DFT results

Q: What does LDA give for Be2SnSiN4 (I-42m, tetragonal)?
A: The volumetric mass density is 4.890 g/cm^3 and the average distance from each atom to its closest neighbor is 1.791 Å.

Task: estimate the PBEsol result for RuFe3C4 (R3, rhombohedral).
Answer: volumetric mass density 7.479 g/cm^3, average distance from each atom to its closest neighbor 1.891 Å, lattice constant a 5.882 Å, c 7.039 Å and ⟨d⟩ from the C site to its 13 NNs 2.441 Å